crystal; space group; case; theory; nearest F–Cu separation [Å]; off-centre shift of fluorine relative to its lattice site [Å]
Cu (copper); #225; Ag-F complex formed by replacing two Cu atoms with one Ag and one F, 108-site supercell, 4.14 Å apart, on lattice sites 4.37 Å apart, sharing 2 host neighbours; r²SCAN; 2.21; 0.41